r²SCAN with semicore states predicts that an O atom (bonded to 1 In and 3 Ga at 1.93 to 2.44 Å) in a-InGaZnO4 (cooling rate 270 K/ps) (pristine, quenched model 4) (remark: such values missed their lab check; a learned potential made the glass) has a ¹⁷O quadrupole coupling C_Q (eQV_zz/h) of -3.42 MHz.

r²SCAN+rVV10 gives the etch step (*Si)2(*SiF)SiF → (*Si)2SiF2 + *Si (F moving from its neighbour; once the site has reacted with 1 F2) on bare Si(100), with buckled dimers (p(2×2)) (1.18 nm² cell) a r(Si-F) at the TS, bond formed of 1.78 Å, a Si-F separation at the saddle point (bond broken in the reaction) of 2.13 Å, a Si···Si separation in the transition state, a bond that is broken of 2.37 Å and a lower bound on the imaginary-mode wavenumber of the transition state of 179 cm⁻¹.

r2SCAN predicts that an O atom (bonded to 2 In and 1 Ga; 3.96 Å from the defect) at interstitial H (charge +1; as a hydroxyl; nearest metals In at 2.6 Å, Ga at 2.8 Å, In at 2.8 Å, Ga at 3.0 Å and Ga at 3.0 Å) in amorphous indium-gallium oxide (1:1 In:Ga) (remark: not checked against measurements; a learned potential made the glass; without the cell's charged background, about 0.2 eV higher per unit of positive charge; with the core hole its sign may differ) has an initial-state contribution to the O 1s binding energy shift from the average over O atoms in the defect-free film of -0.12 eV and a defect-induced initial-state shift in the O 1s binding energy of the same atom of 0.06 eV.

r2SCAN gives hafnium at a substitutional site in germanium (Ge) (at the measured lattice, charge 0, atom: Ge with 3 Ge at 2.44 Å and 1 Hf at 2.60 Å, 2.6 Å from the defect) a ground-state Bader charge of Ge of -0.41 e and a change in Ge Bader charge relative to the perfect crystal of -0.41 e.

transition-state theory on rev-vdW-DF2//r²SCAN+rVV10 predicts that the reaction Hf(NMe2)4 → C8H23HfN4* + H* (by C-H scission; Hf(NMe2)4 = tetrakis(dimethylamido)hafnium) at a full inhibitor layer of butanal (bound by butanal → C4H7O* + H*; 3.8 per nm²) on bare C54-TiSi2(001) (1.57 nm² cell, gas at 10 Pa) (remark: not checked against measurements; a product has no bond to the surface, and might desorb; an unconfirmed saddle; assumes that the H is carried off; the inhibitors move aside, over an unknown barrier; the slab has a lower form; with estimated vibrations) has a log10(net TOF / s⁻¹) at 150 °C, without competing reactions of -9.5, a log10(net TOF / s⁻¹) at 250 °C, without competing reactions of -9.1 and a log10(net TOF / s⁻¹) at 350 °C, without competing reactions of -8.7.

rev-vdW-DF2 gives SiHCl2 adsorbed on Si-terminated NbSi2(10-12) (remark: this method missed its lab check) a ΔE_form with HCl, SiH4 and H2 gases as the energy reference of -2.49 eV.

HSE06-D3(BJ)//r²SCAN+rVV10 gives the reaction Sn(acac)4* → Sn vacancy + Sn(acac)4(g) at a top Sn atom (originally bonded to 6 F) on SnF4(001) (1.65 nm² surface cell) (remark: not checked against measurements; a state is an ion pair, not a neutral adsorbed molecule; a state may be metastable; crowded by its periodic images) a ΔE_des of the etch product of 4.20 eV.

r2SCAN gives 3C-SiC (F-43m) with Sn on 3.7% of the C sites (1.8×10²¹ cm⁻³) (periodic array of neutral dopants, at the undoped r2SCAN lattice, site symmetry -43m) (remark: not checked against measurements) an average Sn nearest-neighbor distance of 2.248 Å, a magnitude of the Sn off-centring from the lattice site of 0.00 Å and an average first-shell distance around the replaced atom in the undoped lattice of 1.887 Å.

LDA gives Pca2₁ ZrO2 with 6.25% Ge on the cation sites ((001)-oriented film at -1% epitaxial strain, biaxial, one Zr30Ge2O64 special quasirandom structure, uniform switching through the Pbcm phase, oxygen ions passing through the cation planes) (remark: the same calculation in r2SCAN+rVV10 missed its lab check; real films switch at far lower fields) an intrinsic E_c from the steepest slope of the path (forward) of 15.4 MV/cm and an E_c (intrinsic, max. path slope, backward) of 15.6 MV/cm.

r²SCAN-D4/SMD//B3LYP-D4 predicts that the aqueous cleavage of the Si-O bond of Si(OH)3-OH by acetic acid (associative pathway, 3 additional explicit waters, etchant concentration 1 mol/L) (remark: this method missed its lab check; the change with temperature is unreliable) has a log10 of the Eyring rate constant per bond (s⁻¹) at 80 °C and 1 M etchant of 2.3.

ωB97M-V without VV10//ωB97X-D3(BJ) predicts that gaseous IF3 (name: iodine trifluoride) (remark: not checked against measurements) has a rotationally averaged electronic polarisability in the static limit of 5.64 Å3.

LDA predicts that wurtzite AlN with 4.17% Gd on the cation sublattice (cell and ions relaxed to zero stress, single Al46Gd2N48 SQS cell) has a longitudinal acoustic velocity along c (open circuit) of 10.12 km s⁻¹.